Simulation summary

Pd3Bi in Pmma, (100) surface, 11.7 Å film
functional: DFT-HSE06
remark: doubtful: it includes the strain energy of another functional's geometry
surface energy per unit area: 0.92 J m-2

Cd3SSeTe in Imm2, #44, (100) facet, 8.7 Å thick film
functional: MACE-MPA-0 (machine-learned potential)
surface energy per unit area: 0.22 J m-2

Ti2In3 in P4/m, (110) surface, 9.5 Å film
functional: PET-OMat-S (machine-learned potential)
surface energy per unit area: 1.07 J m-2

Ca-Zn-Ga compound Ca<sub>2</sub>ZnGa<sub>6</sub> in C2/m, No. 12, (110) surface plane, 20.1 Å thick film
functional: DFT-HSE06
remark: doubtful: it includes the strain energy of another functional's geometry
surface energy per unit area: 0.79 J m-2

LiSnAs in R-3m, (10-11) surface, 7.2 Å film
functional: DFT-HSE06
remark: doubtful: it includes the strain energy of another functional's geometry
surface energy per unit area: 0.33 J m-2

La<sub>6</sub>CN<sub>2</sub> in P-1, No. 2, (100) surface plane, 10.7 Å thick film
functional: DFT-HSE06
remark: doubtful: it includes the strain energy of another functional's geometry
surface energy per unit area: 0.72 J m-2

Pd-Cu-Ga compound Pd<sub>2</sub>Cu<sub>3</sub>Ga<sub>8</sub> in Cmmm, No. 65, (010) surface plane, 6.1 Å thick film
functional: optPBE-vdW
remark: doubtful: it includes the strain energy of another functional's geometry
surface energy per unit area: 1.08 J m-2

Ti<sub>2</sub>GeO<sub>6</sub> in C2/c, No. 15, (001) surface plane, 10.1 Å thick film
functional: SG4
remark: doubtful: it includes the strain energy of another functional's geometry
surface energy per unit area: 1.10 J m-2